{"compound": "ordered ZnSe0.5Te0.5", "space_group": "P3m1", "method": "LDA", "formation energy from the elements [eV per atom]": -0.5}
{"compound": "Ni2Ag3Cu2Ga", "space_group": "Pmmm", "method": "PBE", "formation energy from the elements [eV per atom]": 0.0}
{"compound": "Fe2Pt3PdNi2", "space_group": "Pmm2", "method": "PET-OMat-S (machine-learned potential)", "remark": "without LO-TO splitting", "highest optical phonon frequency at Γ [cm^-1]": 237}
{"compound": "trigonal selenium", "space_group": "P3_221", "experiment": "band gap = 1.79 eV (hexagonal (grey, metallic), 300 K)", "method": "optB88-vdW", "theoretical band gap E_g [eV]": 0.6}
{"compound": "InAlO3", "space_group": "R3c", "method": "PBE", "remark": "without LO-TO splitting", "highest optical phonon frequency at Γ [cm^-1]": 656}
{"compound": "Zn3SSe2", "space_group": "P3m1", "method": "HSE06@PBE", "theoretical band gap E_g [eV]": 2.5}
{"compound": "In4NPAs2", "space_group": "R3m", "system": "-3% uniaxial strain along [0001]", "method": "LDA", "average DOS within approximately ±0.2 eV of the Fermi level [states/eV per atom]": 0.086, "elastic strain energy [meV/atom]": 7.299, "tension-positive uniaxial stress [GPa]": -3.256}
{"compound": "ordered Si0.5Ge0.5", "space_group": "Amm2", "system": "-1.2% (100) biaxial strain", "method": "PET-MAD-S 1.6 (machine-learned potential)", "lowest zone-center optical phonon frequency (negative if imaginary) [cm^-1]": 75.39}
{"compound": "ordered Hg0.5Mg0.5Se", "space_group": "P3m1", "system": "P3m1 configuration, 12% heteroatomic pairs", "method": "r²SCAN", "energy relative to the P63mc ordering [meV/atom]": -5.246}
{"compound": "hafnium oxide", "space_group": "P4_2/nmc", "method": "PBE", "ΔE vs. fluorite phase [meV/atom]": -34.38}
{"compound": "W2Re2SeTe7", "space_group": "P3m1", "method": "rev-vdW-DF2", "net magnetic moment μ [Bohr magnetons per atom]": 0.1}
{"compound": "SnBiSbTe4", "system": "free-standing 2D crystal", "method": "r²SCAN", "remark": "doubtful", "electron affinity [eV]": 4.3}
{"compound": "NaLiFe2F6", "space_group": "Amm2", "system": "spins ferromagnetic", "method": "r²SCAN", "maximum local spin moment [μB]": 3.629}
{"compound": "CoCuGe2", "space_group": "Pmn2_1", "system": "+0.5% (100) biaxial strain", "method": "PBEsol", "volume [Å³/atom]": 14}
{"compound": "YSi2NbO8", "space_group": "I-4", "system": "+1.5% (100) biaxial strain, out-of-plane dimension fixed", "method": "PBEsol", "theoretical band gap E_g [eV]": 2.7}
{"compound": "hcp In", "space_group": "P63/mmc", "method": "r²SCAN", "lowest zone-center optical phonon frequency (negative if imaginary) [cm^-1]": 29.32}